Calculated properties

Calculations on Si4TaTi (010) in P21/m, #11 (thickness t = 5.4 Å) with rSCAN (remark: doubtful: it includes the strain energy of another functional's geometry) yield a surface energy σ of 1.6 J/m^2.
Calculations on P2W (010) in Cmc21, #36 (thickness t = 11.2 Å) with PBE yield a surface energy σ of 1.4 J/m^2.
Calculations on HfZnZr (110) in I4mm, #107 (thickness t = 11.4 Å) with MACE-MPA-0 (machine-learned potential) yield a surface energy σ of 1.6 J/m^2.
Calculations on ilmenite CdO3Sn (0001) in R-3, #148 (thickness t = 19.7 Å) with MACE-MPA-0 (machine-learned potential) yield a surface energy σ of 0.6 J/m^2.
With r2SCAN, we obtain for rock salt NSc (001) (thickness t = 6.7 Å) a surface energy σ of 1.4 J/m^2.
With PBE+D3, we obtain for AlAs2In2Sb (010) in Imm2, #44 (thickness t = 6.5 Å) (remark: doubtful: it includes the strain energy of another functional's geometry) a surface energy σ of 0.7 J/m^2.
Calculations on the (110) surface of AlN in F-43m (4.7 Å film) with MEAM (force field) yield a surface energy σ of 1.8 J/m^2.
With PBEsol, we obtain for InN4ScY2 (110) in P4mm, #99 (thickness t = 7.1 Å) a surface energy σ of 1.0 J/m^2.
Calculations on the (010) surface of CdHgZnTe3 in Imm2 (6.7 Å film) with LDA (remark: doubtful: it includes the strain energy of another functional's geometry) yield a surface energy σ of 0.3 J/m^2.
With PBEsol, we obtain for AlBP2 (11-20) in R3m, #160 (thickness t = 5.3 Å) a surface energy σ of 0.8 J/m^2.
With PET-OMat-S (machine-learned potential), we obtain for S4TeZn5 (100) in I-4m2, #119 (thickness t = 3.9 Å) a surface energy σ of 0.2 J/m^2.
Calculations on the (001) surface of Li4NH in I41/a (7.4 Å film) with r2SCAN yield a surface energy σ of 0.9 J/m^2.
With PBEsol, we obtain for the (10-10) surface of α-NaS in P-62m (17.7 Å film) (remark: doubtful: it includes the strain energy of another functional's geometry) a surface energy σ of 0.5 J/m^2.
With PET-OMAD-S (machine-learned potential), we obtain for the (110) surface of Sc4AlN5 in I4/m (14.7 Å film) a surface energy σ of 2.1 J/m^2.
With PBE, we obtain for CsI3 (001) in Pnma, #62 (thickness t = 15.7 Å) a surface energy σ of 0.1 J/m^2.
With PBE, we obtain for AsGa3PSb (11-20) in P3m1, #156 (thickness t = 8.1 Å) (remark: doubtful: it includes the strain energy of another functional's geometry) a surface energy σ of 0.4 J/m^2.